Within r²SCAN, an O atom (bonded to 1 In and 2 Zn; 3.30 Å from the defect) at interstitial H (charge +1; as a hydroxyl; nearest metals Zn at 2.4 Å, In at 2.5 Å, In at 2.7 Å, In at 2.7 Å and Zn at 3.6 Å) in low-density amorphous InGaZnO4 (5.24 g/cm³) (remark: not checked against measurements; a learned potential made the glass; without the cell's charged background, about 0.2 eV higher per unit of positive charge; with the core hole its sign may differ) is found to have an O 1s XPS binding energy shift (initial-state approximation) referenced to the mean of all O sites in the defect-free film of -0.42 eV and a defect-induced initial-state shift in the O 1s binding energy of the same atom of 0.18 eV.